DFT results

Ag3Cu3P2S8 (P1) | DFT (r2SCAN) | maximum squared thickness-shear coupling factor: 2.2 % | maximum effective transverse piezoelectric stress constant of a clamped thin film: 0.33 C/m² | maximum energy harvesting figure of merit: 1.3 GPa
cubic cadmium(II) selenide (F-43m) | r2SCAN+rVV10 and r2SCAN | maximum squared thickness-shear coupling factor: 2.4 % | maximum effective transverse piezoelectric stress constant of a clamped thin film: 0.24 C/m² | maximum energy harvesting figure of merit: 0.7 GPa
Y3AlS6 (Cmc21) | DFT (r2SCAN) | maximum squared thickness-shear coupling factor: 0.2 % | maximum effective transverse piezoelectric stress constant of a clamped thin film: 0.22 C/m² | maximum energy harvesting figure of merit: 0.45 GPa
Ti3V2W(PO4)6 (R3) | r2SCAN+U and HSE06 | maximum squared thickness-shear coupling factor: 0.1 % | maximum effective transverse piezoelectric stress constant of a clamped thin film: 0.10 C/m² | maximum energy harvesting figure of merit: 0.13 GPa
monoclinic In2Li2GeSe6 (Cc) | r2SCAN+rVV10 and r2SCAN | maximum squared thickness-shear coupling factor: 3.0 % | maximum effective transverse piezoelectric stress constant of a clamped thin film: 0.26 C/m² | maximum energy harvesting figure of merit: 0.77 GPa
tetragonal Ca4GeSe5 (I4) | r2SCAN+rVV10 and r2SCAN | maximum squared thickness-shear coupling factor: 3.1 % | maximum effective transverse piezoelectric stress constant of a clamped thin film: 0.55 C/m² | maximum energy harvesting figure of merit: 1.2 GPa
hexagonal Eu4OBr6 (P6_3mc) | r2SCAN+rVV10 and HSE06 | maximum squared thickness-shear coupling factor: 0.6 % | maximum effective transverse piezoelectric stress constant of a clamped thin film: 0.13 C/m² | maximum energy harvesting figure of merit: 0.21 GPa
InTaO4 (I41md) | DFT (r2SCAN) | maximum squared thickness-shear coupling factor: 0.1 % | maximum effective transverse piezoelectric stress constant of a clamped thin film: 0.29 C/m² | maximum energy harvesting figure of merit: 0.25 GPa
stillwellite-type PrGeBO5 (P3_1) | DFT (r2SCAN) | maximum squared thickness-shear coupling factor: 1.4 % | maximum effective transverse piezoelectric stress constant of a clamped thin film: 0.44 C/m² | maximum energy harvesting figure of merit: 2.1 GPa
triclinic SrCaB5O9Cl·H2O (P1) | DFT (r2SCAN) | maximum squared thickness-shear coupling factor: 11.9 % | maximum effective transverse piezoelectric stress constant of a clamped thin film: 1.90 C/m² | maximum energy harvesting figure of merit: 24.2 GPa
orthorhombic Y7LaO12 (I2_12_12_1) | DFT (r2SCAN) | maximum squared thickness-shear coupling factor: 0.1 % | maximum effective transverse piezoelectric stress constant of a clamped thin film: 0.07 C/m² | maximum energy harvesting figure of merit: 0 GPa
tetragonal MnCoSe2 (P-4m2) | r2SCAN+U+rVV10 and HSE06 | maximum squared thickness-shear coupling factor: 2.6 % | maximum effective transverse piezoelectric stress constant of a clamped thin film: 0.22 C/m² | maximum energy harvesting figure of merit: 0.7 GPa
rhombohedral Ga4HgAs4S (R3m) | DFT (r2SCAN) | maximum squared thickness-shear coupling factor: 0.3 % | maximum effective transverse piezoelectric stress constant of a clamped thin film: 0.13 C/m² | maximum energy harvesting figure of merit: 0.1 GPa
monoclinic Al2GaCu3Se6 (C2) | DFT (r2SCAN) | maximum squared thickness-shear coupling factor: 0.0 % | maximum effective transverse piezoelectric stress constant of a clamped thin film: 0.04 C/m² | maximum energy harvesting figure of merit: 0.02 GPa
orthorhombic Al5Sb3Te3 (Pmm2) | r2SCAN+rVV10 and r2SCAN | maximum squared thickness-shear coupling factor: 0.5 % | maximum effective transverse piezoelectric stress constant of a clamped thin film: 0.09 C/m² | maximum energy harvesting figure of merit: 0.08 GPa
GaAlTe2 (P-6m2) | r2SCAN+rVV10 and r2SCAN | maximum squared thickness-shear coupling factor: 0.4 % | maximum effective transverse piezoelectric stress constant of a clamped thin film: 0.13 C/m² | maximum energy harvesting figure of merit: 0.19 GPa
tetragonal Bi2Ni4Ti3Sb2 (I-42m) | DFT (r2SCAN) | maximum squared thickness-shear coupling factor: 1.5 % | maximum effective transverse piezoelectric stress constant of a clamped thin film: 0.54 C/m² | maximum energy harvesting figure of merit: 1.2 GPa
Cd2TeS (P3m1) | r2SCAN+rVV10 and r2SCAN | maximum squared thickness-shear coupling factor: 3.1 % | maximum effective transverse piezoelectric stress constant of a clamped thin film: 0.30 C/m² | maximum energy harvesting figure of merit: 0.99 GPa
rhombohedral TiSc2NiO6 (R3) | r2SCAN+U and HSE06 | maximum squared thickness-shear coupling factor: 1.3 % | maximum effective transverse piezoelectric stress constant of a clamped thin film: 0.28 C/m² | maximum energy harvesting figure of merit: 0.46 GPa
orthorhombic Cd2OS (Cmc2_1) | DFT (r2SCAN) | maximum squared thickness-shear coupling factor: 28.7 % | maximum effective transverse piezoelectric stress constant of a clamped thin film: 1.61 C/m² | maximum energy harvesting figure of merit: 19.2 GPa
tetragonal WHfScO6 (P4_2nm) | r2SCAN+U and HSE06 | maximum squared thickness-shear coupling factor: 0.1 % | maximum effective transverse piezoelectric stress constant of a clamped thin film: 0.25 C/m² | maximum energy harvesting figure of merit: 0.27 GPa
SrLa2HfO6 (R3) | DFT (r2SCAN) | maximum squared thickness-shear coupling factor: 3.2 % | maximum effective transverse piezoelectric stress constant of a clamped thin film: 0.36 C/m² | maximum energy harvesting figure of merit: 0.76 GPa
triclinic V3TiO8 (P1) | r2SCAN+U and HSE06 | maximum squared thickness-shear coupling factor: 1.2 % | maximum effective transverse piezoelectric stress constant of a clamped thin film: 0.57 C/m² | maximum energy harvesting figure of merit: 1.7 GPa
LT-Li6PS5I | DFT (r2SCAN) | maximum squared thickness-shear coupling factor: 6.8 % | maximum effective transverse piezoelectric stress constant of a clamped thin film: 0.33 C/m² | maximum energy harvesting figure of merit: 1.5 GPa